formula, symmetry, case, method, remark, result
a-TiO2 (4.1 OH/nm²), -, "reaction O-[C3H9Si]* + Hf(NMe2)4 → O-Hf(NMe2)3* + [C3H9Si]NMe2 (Hf(NMe2)4 = tetrakis(dimethylamido)hafnium) at a full inhibitor layer of (dimethylamino)trimethylsilane (bound by SiMe3(NMe2) + H* → SiC3H9* + C2H7N; 3.4 per nm²), simulation cell cross-section 1.46 nm²", r2SCAN+rVV10, "not checked against measurements; from a constrained structure, not a true saddle; one patch of a glass that a learned potential made", TS energy relative to separated reactants 0.66 eV; activation barrier from the adsorbed state 1.30 eV
non-crystalline In-Zn oxide of metal composition In:Zn = 1:5, -, "Zn atom (bonded to 4 O; 3.57 Å from the defect) at an O vacancy (charge 0; the missing O was bonded to 1 In and 3 Zn; nearest metals Zn at 1.6 Å, Zn at 1.7 Å, In at 2.2 Å, Zn at 2.6 Å and Zn at 3.1 Å)", HSE06 on r2SCAN geometries, "such values missed their lab check; a learned potential made the glass; the sign means little, as η is near 1", C_Q(⁶⁷Zn) -16.4 MHz
β-silicon nitride, -, "As(Si), net spin moment: 1 μB for charge -2, 0 μB for charge -3", r2SCAN meta-GGA, it has rearranged away from the named sites; one charge is never the lowest (negative U); such energies were too low in their lab check, vertical absorption energy for exciting an electron from the defect at charge -3 to the conduction band 1.97 eV; vertical emission energy for radiative capture of a hole by the defect in charge state -3 3.02 eV
solid Al(C7H9N)Cl3 (C7H9N has SMILES Cc1cncc(C)c1), -, "molecular crystal, sp. gr. P-1, Z(primitive) = 2, assumed isotypic with the Ga analogue", rev-vdW-DF2, -, average length of the Al–Cl bonds 2.141 angstrom; average length of the Al–N bonds 1.938 angstrom; closest intermolecular Cl···H contact 2.81 angstrom; closest intermolecular Cl···C contact 3.42 angstrom; closest intermolecular C···H contact 2.85 angstrom; closest intermolecular Cl···Al contact 4.17 angstrom
amorphous Ga-Zn oxide (Ga:Zn = 1:1), -, "Ga atom (neighbours O at 1.82, 1.85 and 1.94 Å; H at 1.64 Å; nearest metal Ga at 2.92 Å; 1.64 Å from the defect) at an O vacancy holding one H (charge 0; as H on metal; the missing O was bonded to 2 Ga and 1 Zn; nearest metals Ga at 1.8 Å, Zn at 2.0 Å, Ga at 2.9 Å, Zn at 3.0 Å and Zn at 3.1 Å)", r2SCAN meta-GGA, not checked against measurements; a learned potential made the glass; this method's Ga and In couplings were 30 to 70% too small in two measured radicals; the isotropic part lacks core polarization; this form is never the stable one in HSE06, ⁶⁹Ga isotropic hyperfine coupling constant 114 MHz; principal ⁶⁹Ga hyperfine coupling constant of smallest magnitude 108 MHz; principal ⁶⁹Ga hyperfine coupling constant of intermediate magnitude 108 MHz; ⁶⁹Ga hyperfine coupling Azz (largest-magnitude principal value) 128 MHz
iridium (Ir), Fm-3m, "under (001)[110] shear, all other stress components relaxed", r2SCAN meta-GGA, past the first instability in r2SCAN, bond length d of the most stretched Ir–Ir pair at a shear strain of 10.5% 2.842 angstrom; bond length d of the most stretched Ir–Ir pair at a shear strain of 14% 2.892 angstrom; bond length d of the most stretched Ir–Ir pair at a shear strain of 17.5% 2.946 angstrom; bond length d of the most stretched Ir–Ir pair at a shear strain of 21% 3.004 angstrom
copper dialuminide (CuAl2), I4/mcm, "Va(Al)^{×}, rich limits from the elemental reference phases or the onset of spontaneous vacancy formation, neglecting secondary compound phases", RPBE on r2SCAN geometries, not checked against measurements, formation energy in the Cu-rich limit 1.07 eV; formation energy in the Al-rich limit 1.30 eV
W(110) (clean surface), -, "reaction [C7H18NSi]* + Hf(NMe2)4 → NMe2* + [C7H18NSi]Hf(NMe2)3* (Hf(NMe2)4 = tetrakis(dimethylamido)hafnium) at a full inhibitor layer of (diethylamino)trimethylsilane (bound by SiMe3(NEt2) → SiC7H18N* + ½ H2; 2.0 per nm²), simulation cell cross-section 1.48 nm²", r2SCAN+rVV10, not checked against measurements, ΔEr for forming the adsorbed products from the non-interacting reactants 0.23 eV
"dried amorphous SiO2, with strained, exposed Si and 1.4 free OH per nm²", -, "(tert-butyl)phosphine adsorbed, 1.45 nm² cell", r2SCAN+rVV10, not checked against measurements; one patch of a glass that a learned potential made; the slab has a lower form, E_ads of the molecule (negative = bound) -1.27 eV
"a 4-atom Ni cluster on bare θ-TaN(0001), ending in Ta", -, unreacted with the surface, DFT (PBEsol), the same calculation in r2SCAN+rVV10 missed its lab check, energy of the heaped or upright form less the flat-lying form 2.01 eV
bare Ru(0001) versus amorphous TiO2 with 4.1 OH per nm², -, "initial uptake of bis(ethylcyclopentadienyl)ruthenium after the inhibitor 3-hexyne (100 Pa; a layer with a one-molecule gap in each cell wherever it stays), precursor at 10 Pa", transition-state theory on r2SCAN+rVV10 (no better than guessing on published processes), "this method missed its lab check on sticking probabilities; first steps on ideal surfaces, not a film's selectivity; one patch of a glass that a learned potential made; this approach missed its lab check on selectivity; uptake on Ru(0001) is rough; uptake on TiO2 is rough", log10 of the uptake rate ratio of Ru(0001) to TiO2 at 150 °C 15.8; log10 of the uptake rate ratio of Ru(0001) to TiO2 at 250 °C 6.7; log10 of the uptake rate ratio of Ru(0001) to TiO2 at 350 °C 5.2
Ge substituting for Sn in free-standing monolayer SnO, -, -, rev-vdW-DF2, an unsure charge correction; such values missed their lab check, (2−/−) level relative to the valence band maximum 3.64 eV; (2−/−) level's depth below the conduction band minimum -0.59 eV; vacuum-aligned ε(-1/-2) -1.95 eV; (0/2+) level relative to the valence band maximum 0.02 eV; (0/2+) level's depth below the conduction band minimum 3.03 eV; vacuum-aligned ε(+2/0) -5.56 eV